{"formula": "tetragonal Al₃Cu₂Pd", "sg": "P4/mmm", "xc": "r2SCAN+rVV10", "V/N [Å³/atom]": 13.3}